The Ga vacancy at the Sb core of the 90° Shockley partial in GaSb in F-43m (Burgers vector 1/6⟨112⟩, line along ⟨110⟩, glide plane (111), core structure: glide set, with the double-period reconstruction, one defect per 17.3 Å of line) was studied in r²SCAN (remark: this method missed its lab check in Si; includes the potential of a charged line, which depends on the cell), where its binding energy to the dislocation (positive if they attract, Fermi level 0.07 eV above the valence band) equals 1.25 eV and its binding energy to the dislocation (positive if they attract, Fermi level 0.35 eV above the valence band) equals 1.54 eV.
B_C at the C core of the Lomer edge dislocation in SiC in F-43m, #216 (Burgers vector 1/2⟨110⟩, line along ⟨110⟩, glide plane (001), core structure: 5/7 ring, one defect per 12.3 Å of line) was studied in r²SCAN (remark: this method missed its lab check in Si; the crystal between the cell's cores is strongly sheared), where its binding energy to the dislocation (positive if they attract, Fermi level at mid-gap, charge 0 at the core and -1 in the bulk) equals 1.07 eV, its binding energy to the dislocation (positive if they attract, charge +1) equals 1.98 eV, its binding energy to the dislocation (positive if they attract, charge 0) equals 1.51 eV and its binding energy to the dislocation (positive if they attract, charge -1) equals 1.06 eV.
Fluorine interstitial at the As-core Lomer edge dislocation in GaAs (gallium arsenide) in F-43m, #216 (Burgers vector 1/2⟨110⟩, line along ⟨110⟩, glide plane (001), core structure: 5/7 ring, one defect per 16.0 Å of line) was studied in dielectric-dependent r2SCAN hybrid on r2SCAN geometries (remark: the same calculation in r2SCAN missed its lab check in Si; includes the potential of a charged line, which depends on the cell; the crystal between the cell's cores is strongly sheared), where its binding energy to the dislocation (positive if they attract, charge -1) equals 1.43 eV.
Interstitial Ge at the Lomer edge dislocation in Si in Fd-3m (Burgers vector 1/2⟨110⟩, line along ⟨110⟩, glide plane (001), core structure: 5/7 ring, one defect per 15.4 Å of line) was studied in r²SCAN (remark: this method missed its lab check; the crystal between the cell's cores is strongly sheared), where its binding energy to the dislocation (positive if they attract, Fermi level 0.21 eV above the valence band) equals 2.07 eV and its binding energy to the dislocation (positive if they attract, Fermi level 0.54 eV above the valence band) equals 2.61 eV.
Within HSE06 on r2SCAN geometries, Cu substituting for In at the P core of the full 60° dislocation in InP (indium phosphide) in F-43m, #216 (Burgers vector 1/2⟨110⟩, line along ⟨110⟩, glide plane (111), core structure: glide set, with a 5/7 ring and a single period, one defect per 16.7 Å of line) (remark: the same calculation in r2SCAN missed its lab check in Si; the core shifts or is rebuilt, so it depends on the defects' spacing) is found to have a binding energy to the dislocation (positive if they attract, charge 0) of 2.03 eV.
Ni_i at the core of the undissociated screw dislocation in GaP (gallium phosphide) in F-43m, #216 (Burgers vector 1/2⟨110⟩, line along ⟨110⟩, core structure: glide set, reconstructed with a double period, one defect per 15.4 Å of line) was studied in dielectric-dependent r2SCAN hybrid on r2SCAN geometries (remark: the same calculation in r2SCAN missed its lab check in Si), where its binding energy to the dislocation (positive if they attract, charge 0) equals 1.26 eV.